## the (101) surface of non-polar orthorhombic (Pbcn) ZrO2, with water at a chemical potential of -1.0 eV from a free molecule's energy at 0 K, lowest termination found
r2SCAN+rVV10 results
remark: this method missed its lab check; the Pbcn crystal isn't quite a minimum
surface energy: 1.05 J/m²

## wurtzite GaN with Ca on 8.33% of the cation sites and Si on 8.33% of the cation sites, (0001) film at +2% biaxial strain, one quasi-random Ga40Ca4Si4N48 cell, single domain
DFT-LDA results
remark: the same calculation in r2SCAN+rVV10 missed its lab check
piezoelectric constant d33,f of a clamped film (along its normal): 3.81 pm/V

## indium zinc oxide (amorphous, 1 In per 3 Zn), O atom (bonded to 1 In and 3 Zn at 1.91 to 2.24 Å), defect-free, quenched sample 4
HSE06 on r2SCAN geometries results
remark: such values missed their lab check; a learned potential made the glass; the sign means little, as η is near 1
quadrupole coupling C_Q of ¹⁷O: -2.23 MHz

## gas-phase reaction Mo(CO)5(PMe3) → Mo(CO)5 + PMe3
CCSD(T)//PBE0-D3(BJ) results
bond dissociation enthalpy at 298 K: 197.9 kJ/mol

## fluorinated α-Al2O3(0001), with 15.3 bridging F per nm², etch step *AlF3 + HF(g) → *AlF3-F + H (on 1 O) (HF splitting its H-F bond), 1.37 nm² cell
r2SCAN+rVV10 results
highest occupied level of the slab (before the step, relative to vacuum): -9.32 eV
lowest unoccupied level of the slab (before the step, relative to vacuum): -1.61 eV
change in the cell's outward dipole (at the transition state, from the surface before the step): -0.11 e Å

## beta-Ga2O3 in C2/m, P at the Ga position (P_Ga), tetrahedral Ga site, charge +2, no free-carrier scattering, 1e20 defects/cm³, 300 K, relaxation-time approximation
PBEsol (partly with r2SCAN force constants) + T-matrix and Boltzmann transport results
remark: the same calculation in r2SCAN missed its lab check on dopants that give free carriers; the defect's scattering is probably a little low
phonon frequency (below which 50% of the heat is carried): 2.0 THz
phonon mean free path (below which 50% of the heat is carried): 80 nm

## single Cu atom on freestanding monolayer 1H-WSe2 with one W and three adjacent Se atoms removed from the upper face
rev-vdW-DF2 on r2SCAN+rVV10 geometries results
remark: the same calculation in r2SCAN+rVV10 missed its lab check
binding energy (at its deepest site, against the free atom, positive if bound): 3.44 eV
energy relative to the free atom (at the transition state for passing through): -3.44 eV
energy relative to an adatom on the pristine sheet (at its deepest site): -2.45 eV
energy relative to an adatom on the pristine sheet (at the transition state for passing through): -2.45 eV

## bulk solid phase of SrF2 in Fm-3m, etch reaction SrF2(s) + C2H6(g) → SrF(C2H5)(g) + HF(g)
r2SCAN+rVV10 results
overall reaction energy per atom removed: 7.54 eV